Calculated properties

BaSrScBiO6 [R3] / LDA / electron effective mass: 0.60 m_e
GeH3Cl [Cmc21] / MS0 / electron effective mass: 0.61 m_e